First-principles data

## a-InGaZnO (In:Ga:Zn = 1:2:1), O atom (bonded to 2 Ga and 1 Zn; 3.90 Å from the defect) at an O vacancy (charge 0; the missing O was bonded to 2 In, 1 Ga and 1 Zn; nearest metals Zn at 1.7 Å, In at 2.1 Å, In at 2.1 Å, Ga at 2.5 Å and In at 3.3 Å)
r2SCAN results
remark: not checked against measurements; a learned potential made the glass; with the core hole its sign may differ
initial-state ΔBE(O 1s) vs. the O mean in the defect-free film: -0.34 eV
initial-state ΔBE(O 1s) vs. the same atom without the defect: -0.18 eV

## indium gallium oxide (amorphous, 2 In per 1 Ga), O atom (bonded to 2 In and 1 Ga; 2.75 Å from the defect) at interstitial H (charge -1; as a hydroxyl; nearest metals In at 2.6 Å, In at 2.6 Å, Ga at 2.8 Å, Ga at 2.9 Å and In at 2.9 Å)
r2SCAN results
remark: not checked against measurements; a learned potential made the glass; it may ionize in a larger cell; metals trap two of the electrons, and in HSE06 such forms are almost never as stable as charge +1; includes a lasting rearrangement of the glass; without the cell's charged background, about 0.2 eV higher per unit of positive charge; with the core hole its sign may differ
initial-state ΔBE(O 1s) vs. the O mean in the defect-free film: -0.14 eV
initial-state ΔBE(O 1s) vs. the same atom without the defect: 0.04 eV

## indium zinc oxide (amorphous, 1 In per 3 Zn), O atom (bonded to 3 In; 2.65 Å from the defect) at an O vacancy holding two H (charge 0; as two H on metals; the missing O was bonded to 1 In and 3 Zn; nearest metals In at 2.0 Å, Zn at 2.1 Å, Zn at 2.1 Å, Zn at 2.3 Å and In at 3.3 Å)
r2SCAN results
remark: not checked against measurements; a learned potential made the glass; with the core hole its sign may differ
initial-state ΔBE(O 1s) vs. the O mean in the defect-free film: -0.74 eV
initial-state ΔBE(O 1s) vs. the same atom without the defect: 0.06 eV

## a-InGaZnO (In:Ga:Zn = 2:1:3), O atom (bonded to 1 In, 1 Ga and 1 Zn; 3.03 Å from the defect) at an O vacancy (charge +2; the missing O was bonded to 2 Ga and 2 Zn; nearest metals Ga at 1.9 Å, Zn at 2.4 Å, Ga at 2.4 Å, Zn at 2.5 Å and Zn at 3.6 Å)
r2SCAN results
remark: not checked against measurements; a learned potential made the glass; includes a lasting rearrangement of the glass; without the cell's charged background, about 0.2 eV higher per unit of positive charge; with the core hole its sign may differ
initial-state ΔBE(O 1s) vs. the O mean in the defect-free film: -0.28 eV
initial-state ΔBE(O 1s) vs. the same atom without the defect: 0.04 eV